[PBEsol] clean Si(001)-2×1, band of the symmetric Si-H stretch of SiH3 bonded to Ge (one mode per cell) at the reacting site after the step SiH4(g) → SiH3* + H* (at neighbouring atoms of two dimers in one row (bare Ge and bare Ge)), 2.4 nm² cell (remark: not checked against measurements; the product may have lower forms; rough, from few k-points): IR band intensity per simulation cell (sum over both field directions parallel to the surface) = 27 km/mol
[PBEsol] α-cristobalite SiO₂(101) surface with 4.9 single silanol groups per nm², band of the bend of OH bonded to Si (mixed with the Si-O stretch of OH bonded to Si; the lower in wavenumber of 2 such; 3 modes per cell) at the reacting site before the step O-H* + Si(nPr)Cl3 → O-SiCl3* + C3H8, 1.6 nm² per periodic cell (remark: not checked against measurements): out-of-plane IR intensity per cell = 180 km/mol
[PBEsol] clean Ge(001)-2×1, band of the rock of SiH3 bonded to Si (2 modes per cell) at the reacting site after the step Si2H6(g) → Si2H5* + H* (at neighbouring atoms of two dimers in one row (bare Ge and bare Ge)), 2.6 nm² cell (remark: not checked against measurements; the product may have lower forms; rough, from few k-points): IR band intensity per simulation cell (sum over both field directions parallel to the surface) = 110 km/mol
[rev-vdW-DF2] hydroxylated monoclinic HfO₂(1̄11) with terminal and bridging OH densities of 2.3 and 2.3 nm⁻² respectively, band of the Hf-O stretch of OH bonded to Hf (one mode per cell) at the reacting site before the step (O)2HfCl2* + H2O → (O)2HfCl(OH)* + HCl (earlier: HfCl4 binds at O-H and loses Cl as HCl, then the grafted group loses Cl as HCl to another O-H), 1.3 nm² per periodic cell (remark: not checked against measurements): out-of-plane IR intensity per cell = 25 km/mol
[rev-vdW-DF2] β-Si₃N₄(0001) with 6.0 NH₂/nm² and 6.0 NH/nm², band of the antisymmetric N-H stretch of hydrogen-bonded NH2 bonded to Si (the higher in wavenumber of 2 such; one mode per cell) at the reacting site after the step N-MoF5* + NH3 → N-MoF4(NH2)* + HF (earlier: MoF6 binds at N-H and loses F as HF; one surface proton had also moved), 1.5 nm² per periodic cell (remark: not checked against measurements; the product may have lower forms): out-of-plane IR intensity per cell = 3.7 km/mol
[PBEsol] hydroxylated α-Al₂O₃(0001) surface with 15.3 bridging OH groups per nm², band of the bend of OH bonded to two Al and Hf (the higher in wavenumber of 2 such; 2 modes per cell) at the reacting site after the step O-H* + HfCl4 → O-HfCl3* + HCl, 1.4 nm² per periodic cell (remark: not checked against measurements; the product may have lower forms): out-of-plane IR intensity per cell = 97 km/mol